Simulation summary

- clean TiN(100) slab, surface Ti atom (bonded to 5 N, and to Cl of the adsorbate; 0.1 Å above the adsorbate-free surface's top heavy atom) beside the adsorbed product of the step HfCl4 → HfCl3* + Cl*, coverage 0.86 per nm²: RPBE ΔSCF on r²SCAN+rVV10 geometries (remark: its lab check passed, but had no case like this; the program warned about the relaxation's electronic state; its calibration, in a metal, may not carry over; the product may have lower forms) binding energy Eb of the titanium 2p3/2 level with respect to the Fermi energy after calibration to one experimental line 455.20 eV
- bare C54-TiSi2(001), surface Ti atom (bonded to 8 Si, and to O of the adsorbate; level with the adsorbate-free surface's top heavy atom; one of 2 alike) beside intact adsorbed acetic acid, coverage 0.64 per nm²: r²SCAN ΔSCF on r²SCAN+rVV10 geometries (remark: its lab check passed, but had no case like this; the thin slab distorts; the surface is metastable, as it has a lower form; its calibration, in a metal, may not carry over) binding energy Eb of the titanium 2p3/2 level with respect to the Fermi energy after calibration to one experimental line 453.90 eV